First-principles data

Al₈ScV₄ (No. 139), Si_{Al} (10-fold site), site fraction 1/16 by TM => average DOS within approximately ±0.4 eV of the Fermi level 0.649 states/eV per atom
LaMg₈Zn₄ (No. 139) by DFT-r2SCAN (remark: doubtful) => average DOS within approximately ±0.4 eV of the Fermi level 0.326 states/eV per atom
Cr₂Mn₃NbRu₆ (No. 12) by DFT (LDA) => average DOS within approximately ±0.4 eV of the Fermi level 1.115 states/eV per atom, spin polarisation of the electronic states near the Fermi level 38.45 %, max. atomic spin moment m_s 2.911 μB
LaO₁₂Ta₄ (No. 229) by DFT-PBEsol => average DOS within approximately ±0.4 eV of the Fermi level 0.388 states/eV per atom
CaPt3PdB (P6/mmm) by r²SCAN+SOC => average DOS within approximately ±0.4 eV of the Fermi level 0.429 states/eV per atom
Ge₂Nb (No. 153), Mo_{Nb}, site fraction 1/9 by r²SCAN+SOC => average DOS within approximately ±0.4 eV of the Fermi level 0.332 states/eV per atom
ordered RuGe₀.₅Si₀.₅ (No. 225), Ge_{Ru}[0], 32-atom host supercell by DFT-PBEsol => average DOS within approximately ±0.4 eV of the Fermi level 0.306 states/eV per atom
AlPd₃ (No. 221) by DFT-PBEsol => average DOS within approximately ±0.4 eV of the Fermi level 0.714 states/eV per atom
Ge₆MoV₂ (No. 21), Va_{V}[0], 36-atom host supercell by DFT-HSE06 => average DOS within approximately ±0.4 eV of the Fermi level 0.313 states/eV per atom
BaGe₄Rh₆ (No. 187) by r²SCAN+D3(BJ)-ATM => average DOS within approximately ±0.4 eV of the Fermi level 0.394 states/eV per atom
AsScSeY (No. 160) by r²SCAN+SOC => average DOS within approximately ±0.4 eV of the Fermi level 0.458 states/eV per atom
FeSb₃Zr₅ (No. 193) by DFT-PBEsol => average DOS within approximately ±0.4 eV of the Fermi level 0.723 states/eV per atom, spin polarisation of the electronic states near the Fermi level -5.18 %, max. atomic spin moment m_s 1.262 μB
B20 AlPt, Pd_{Al}, site fraction 1/16 by AM05 => average DOS within approximately ±0.4 eV of the Fermi level 0.331 states/eV per atom
IrSc₅Zn₄ (No. 123) by optPBE-vdW => average DOS within approximately ±0.4 eV of the Fermi level 0.761 states/eV per atom
Cu₅Zn₆ (No. 71), v_{Zn}[0] (11-fold site), 33-atom host supercell by vdW-DF3-opt1 => average DOS within approximately ±0.4 eV of the Fermi level 0.267 states/eV per atom
AgGaSc₂ (No. 225), Pb_{Ga}, site fraction 1/8 by DFT-PBEsol => average DOS within approximately ±0.4 eV of the Fermi level 0.827 states/eV per atom
Y2Sn3Sb (I41/amd), neutral Sn vacancy (12-fold site), 24-atom cell by DFT (LDA) => average DOS within approximately ±0.4 eV of the Fermi level 0.499 states/eV per atom
Au₇CuSn₈ (No. 164), v_{Au}[0] (site 2 of 4), 48-atom host supercell by SG4 => average DOS within approximately ±0.4 eV of the Fermi level 0.366 states/eV per atom
ZrTiGeSi3 (C2221), neutral Zr-on-Si antisite (14-fold site), 36-atom cell by DFT (LDA) => average DOS within approximately ±0.4 eV of the Fermi level 0.428 states/eV per atom
Fe₄MnNi (No. 2) by DFT-r2SCAN => average DOS within approximately ±0.4 eV of the Fermi level 1.030 states/eV per atom, spin polarisation of the electronic states near the Fermi level 4.29 %, max. atomic spin moment m_s 3.033 μB
N₃Ti₂Zr (No. 164), Bi_{Zr}, site fraction 1/8 by DFT-PBEsol => average DOS within approximately ±0.4 eV of the Fermi level 0.391 states/eV per atom
Mo₃Ta (No. 129), W_{Ta}, site fraction 1/8 by DFT-r2SCAN => average DOS within approximately ±0.4 eV of the Fermi level 0.461 states/eV per atom
Au₅GeIn (No. 123) by DFT-HSE06 => average DOS within approximately ±0.4 eV of the Fermi level 0.264 states/eV per atom
B₂₀Na₃ (No. 65), v_{B}[0] (site 4 of 6), 46-atom host supercell by DFT-PBEsol => average DOS within approximately ±0.4 eV of the Fermi level 0.074 states/eV per atom
Mg4Sc3Ag (P4/mmm), Hf substituting for Sc (14-fold site), 1 in 12 by r²SCAN+D3(BJ)-ATM => average DOS within approximately ±0.4 eV of the Fermi level 0.747 states/eV per atom
PtRh₂Y₅ (No. 69) by rev-vdW-DF2 => average DOS within approximately ±0.4 eV of the Fermi level 0.858 states/eV per atom
Mg2Al3B10 (P6/mmm), Ga substituting for Al (site 1 of 2), 8.33% Ga by HLE17 => average DOS within approximately ±0.4 eV of the Fermi level 0.095 states/eV per atom
InLa₁₂Y₃ (No. 123), v_{La}[0] (site 3 of 5), 32-atom host supercell by r²SCAN+D3(BJ) (remark: doubtful: the cells may differ in a second way, such as a distortion that only some of them made, so their differences needn't come from the stated change) => average DOS within approximately ±0.4 eV of the Fermi level 1.273 states/eV per atom
C₃Ge₄Si₅ (No. 156), v_{Si}[0] (site 2 of 5), 48-atom host supercell by DFT-PBEsol => average DOS within approximately ±0.4 eV of the Fermi level 0.247 states/eV per atom
Ga₄SiSr₂Zn₃ (No. 115), v_{Ga}[0] (site 1 of 3), 30-atom host supercell by BEEF-vdW => average DOS within approximately ±0.4 eV of the Fermi level 0.359 states/eV per atom
Al₅MgPt (No. 123), Ga_{Al} (11-fold site), site fraction 1/20 by DFT-r2SCAN => average DOS within approximately ±0.4 eV of the Fermi level 0.308 states/eV per atom
omega-phase Ti, As_{Ti} (11-fold site), site fraction 1/36 by DFT-PBEsol => average DOS within approximately ±0.4 eV of the Fermi level 1.167 states/eV per atom